[PBEsol] single W adatom on α-cristobalite SiO2(101) with 4.9 Cl per nm², no reaction with the surface (remark: the same calculation in r2SCAN+rVV10 missed its lab check; rests on an intact structure that is metastable against reacting with the surface): single-atom adsorption strength relative to the gas-phase atom (higher = more strongly bound) = 0.19 eV
[HSE06 on r²SCAN+rVV10 geometries] Ba-doped tetragonal (P42/nmc) ZrO₂ with Ba on 3.12% of cation sites and compensating vacancies on 1.56% of O sites, εxx = εyy = -3% referred to the polar phase's (111) plane, this phase's own lowest-energy orientation, one SQS realization, Zr₃₁BaO₆₃ (remark: not checked against measurements; the tetragonal cell is distorted, and is tetragonal only on average): calculated band-gap energy (counting any defect levels) = 5.56 eV
[r²SCAN with semicore states] amorphous In-Ga-Zn oxide (In:Ga:Zn = 2:1:1), O atom (bonded to 1 In, 1 Ga and 1 Zn at 1.79 to 2.05 Å), defect-free, quenched sample 2 (remark: such values missed their lab check; a learned potential made the glass): NQCC C_Q for ¹⁷O = 5.42 MHz
[scalar-relativistic r²SCAN] free pair of neutral cadmium and indium atoms, putative electronic ground state: E_HOMO at R = 0.8 Å = -5.54 eV, E_HOMO at R = 0.9 Å = -6.92 eV, E_HOMO at R = 1 Å = -6.44 eV, E_HOMO at R = 1.1 Å = -5.20 eV, E_HOMO at R = 1.2 Å = -5.08 eV, E_HOMO at R = 1.3 Å = -5.30 eV